DFT results

ordered SnTe0.8S0.2 in I4/mmm
functional: r²SCAN+rVV10
R at λ = 450 nm: 68 %
R at λ = 550 nm: 71 %
R at λ = 633 nm: 72 %
R at λ = 650 nm: 71 %

Ag3FeO4 in I-42m
functional: r²SCAN+U
R at λ = 450 nm: 15 %
R at λ = 550 nm: 7 %
R at λ = 633 nm: 4 %
R at λ = 650 nm: 5 %

Cr2MnGeN in I4/mcm
functional: r2SCAN
R at λ = 450 nm: 47 %
R at λ = 550 nm: 48 %
R at λ = 633 nm: 49 %
R at λ = 650 nm: 49 %

LaZn2Ge2 in P4/nmm
functional: r2SCAN
R at λ = 450 nm: 58 %
R at λ = 550 nm: 59 %
R at λ = 633 nm: 60 %
R at λ = 650 nm: 60 %

La3Pd4Ga2 in C2/m
functional: r2SCAN
R at λ = 450 nm: 44 %
R at λ = 550 nm: 46 %
R at λ = 633 nm: 53 %
R at λ = 650 nm: 55 %

Ba2Zn4InAl3 in P-4m2
functional: r2SCAN
R at λ = 450 nm: 56 %
R at λ = 550 nm: 54 %
R at λ = 633 nm: 55 %
R at λ = 650 nm: 54 %

TiVMn2 in Fm-3m
functional: r2SCAN
R at λ = 450 nm: 48 %
R at λ = 550 nm: 51 %
R at λ = 633 nm: 52 %
R at λ = 650 nm: 53 %

La2Co2Sn2C in C2/m
functional: r2SCAN
R at λ = 450 nm: 43 %
R at λ = 550 nm: 45 %
R at λ = 633 nm: 48 %
R at λ = 650 nm: 48 %

ScPt2Sn in Fm-3m
functional: r2SCAN
R at λ = 450 nm: 30 %
R at λ = 550 nm: 40 %
R at λ = 633 nm: 67 %
R at λ = 650 nm: 70 %

Mg4NiRh3 in R-3m
functional: r2SCAN
R at λ = 450 nm: 56 %
R at λ = 550 nm: 60 %
R at λ = 633 nm: 61 %
R at λ = 650 nm: 62 %

Y3Se2S in P-3m1
functional: r2SCAN
R at λ = 450 nm: 25 %
R at λ = 550 nm: 62 %
R at λ = 633 nm: 77 %
R at λ = 650 nm: 79 %

Sr2MgGa4Al3 in P-4m2
functional: r2SCAN
R at λ = 450 nm: 59 %
R at λ = 550 nm: 61 %
R at λ = 633 nm: 54 %
R at λ = 650 nm: 52 %

Rh3InC in Pm-3m
functional: r2SCAN
R at λ = 450 nm: 54 %
R at λ = 550 nm: 51 %
R at λ = 633 nm: 58 %
R at λ = 650 nm: 60 %

ScRhPdSb in F-43m
functional: r2SCAN
R at λ = 450 nm: 43 %
R at λ = 550 nm: 38 %
R at λ = 633 nm: 42 %
R at λ = 650 nm: 45 %

LuPbH in P-6m2
functional: r2SCAN
R at λ = 450 nm: 55 %
R at λ = 550 nm: 51 %
R at λ = 633 nm: 46 %
R at λ = 650 nm: 44 %

LaZr2 in Cmcm
functional: r2SCAN
R at λ = 450 nm: 63 %
R at λ = 550 nm: 64 %
R at λ = 633 nm: 65 %
R at λ = 650 nm: 65 %

V6PtGe in Pm-3
functional: r2SCAN
R at λ = 450 nm: 61 %
R at λ = 550 nm: 65 %
R at λ = 633 nm: 68 %
R at λ = 650 nm: 68 %

InHf4Te8 in R-3m
functional: r²SCAN+rVV10
R at λ = 450 nm: 27 %
R at λ = 550 nm: 37 %
R at λ = 633 nm: 43 %
R at λ = 650 nm: 44 %

Y3Ag4Zn2 in Amm2
functional: r2SCAN
R at λ = 450 nm: 56 %
R at λ = 550 nm: 60 %
R at λ = 633 nm: 52 %
R at λ = 650 nm: 50 %

LaPtSi in P-6m2
functional: r2SCAN
R at λ = 450 nm: 34 %
R at λ = 550 nm: 49 %
R at λ = 633 nm: 59 %
R at λ = 650 nm: 58 %

Sr2Pd4BiSb3 in P-4m2
functional: r2SCAN
R at λ = 450 nm: 23 %
R at λ = 550 nm: 50 %
R at λ = 633 nm: 64 %
R at λ = 650 nm: 66 %

Pd5AlSb in P4/mmm
functional: r2SCAN
R at λ = 450 nm: 53 %
R at λ = 550 nm: 56 %
R at λ = 633 nm: 62 %
R at λ = 650 nm: 63 %

CaLaPd2Pt6B2 in P6/mmm
functional: r2SCAN
R at λ = 450 nm: 55 %
R at λ = 550 nm: 58 %
R at λ = 633 nm: 58 %
R at λ = 650 nm: 58 %

Ti8C4N3 in C2/m
functional: r2SCAN
R at λ = 450 nm: 38 %
R at λ = 550 nm: 44 %
R at λ = 633 nm: 48 %
R at λ = 650 nm: 47 %